When free-standing wz-GaN(0001) (bulk space group P6_3mc, thickness of 2 cation layers) (bare, faces named by its polarization as cut) is calculated with r2SCAN+rVV10 (remark: not checked against measurements; the film left that phase as it relaxed, and what it became depends on the search), the excess stress per face along the cell's 3.19 Å edge (positive if tensile) is -3.29 N/m, the excess stress per face perpendicular to the cell's 3.19 Å edge (positive if tensile) is -3.29 N/m and the magnitude of the shear excess stress per face along the cell's 3.19 Å edge is 0.00 N/m.